DFT results

Q: What does r2SCAN give for the recoil ejection of MgF from the surface of MgO(100), initially bare, with O swapped for 2 F at 2.8 nm⁻² (kick along the outward normal to the group MgF as a whole with ligands that it shared with its neighbours, which has 3 Mg-F and 1 F-Mg bonds to the surface and whose Mg is outermost, 1.41 nm² cell at 0 K)?
A: The mean length of its Mg-F bonds to the surface (before the kick) is 1.95 Å, the length of its F-Mg bond to the surface (before the kick) is 1.94 Å, the Mg-F bond length within the group (before the kick) is 1.96 Å, the total Bader charge of the group (before the kick) is 0.87 e, the Bader charge of the kicked Mg (before the kick) is 1.74 e and the mean Bader charge of the F bonded to it (before the kick) is -0.87 e.